Calculated properties

We ran PBEsol on HSE06 geometries on Te on a lattice site complexed with Te on a lattice site in Si (+1 charge state, S = 1/2, near-C3v symmetry) (remark: probably depends on the cell's size) and found that its total silicon spin population is 0.95 electrons and its total tellurium spin population is 0.04 electrons.